Computed values

* a-InGaZnO4 model prepared by cooling at 270 K/ps, O atom (bonded to 1 In and 2 Ga at 1.82 to 2.15 Å), melt-quench model no. 8, without defects: DFT (r2SCAN) (remark: such values missed their lab check; a learned potential made the glass) ¹⁷O quadrupole coupling C_Q (eQV_zz/h) 4.62 MHz, EFG tensor asymmetry 0.33